Compound  Space group  System  Theory  Remark  Substitutional energy [eV]
Mg2Pb3S5  C2/m  Mg-site Bi (Bi_{Mg}), 1-in-6 replacement  PET-OMat-S (machine-learned potential)  -  2.32
Pt7In  Fm-3m  In-site Ga (Ga_{In}), 1-in-8 replacement  HSE  -  -0.26
Ti10Ge3Si3  P-62m  Al substituting for Si, 1 in 6  PET-OMat-S (machine-learned potential)  -  1.36
WSi7C8  Pm  C-site Ge (Ge_{C}) (site 2 of 8), 1-in-16 replacement  r²SCAN  -  4.32
TiSi2-type RuAl2  -  Al-site Mg (Mg_{Al}), 1-in-16 replacement  rev-vdW-DF2  doubtful: it includes the strain energy of another functional's geometry  1.43
Zr3Pt2PdZn3  P31m  Al substituting for Zn, 1 in 9  SevenNet-l3i5 (machine-learned potential)  doubtful: it relaxed to a cell whose proportions differ from the given one's by over 8%  -0.58
Hf2V3Fe  R-3m  Hf-site Zr (Zr_{Hf}), 1-in-8 replacement  HSE  doubtful: it includes the strain energy of another functional's geometry  0.14
GaAlTe2  P-6m2  Zn substituting for Ga, 1 in 8  r²SCAN  doubtful: it includes the strain energy of another functional's geometry  0.46
Zr3Pt2AuAl3  P31m  Pt-site Ni (Ni_{Pt}), 1-in-6 replacement  r²SCAN  -  1.50
Sc6PtSn2  P31m  Ga substituting for Sn, 1 in 12  HSE  -  0.39
RbTe  Pbam  Rb-site Ba (Ba_{Rb}), 1-in-16 replacement  GGA-PBEsol  -  -0.84
B2 VRu  Pm-3m  vanadium-site Li (Li_{V}), 1-in-16 replacement  SevenNet-0 (machine-learned potential)  -  -0.15
Mg3BN3 (magnesium boron nitride)  P4/mmm  Mg-site Ag (Ag_{Mg}) (4-fold site), 1-in-24 replacement  r2SCAN+rVV10  -  3.68
Ir (iridium)  I4/mmm  substitutional Nb impurity (Nb_{Ir}), 1-in-36 replacement  r2SCAN+SOC  -  -2.18
TaSe2  P-6m2  As substituting for Se (site 3 of 4), 1 in 24  rVV10  -  1.45
Sc3Co2In4  P-6  Mn substituting for Co (6-fold site), 1 in 6  r²SCAN  -  0.13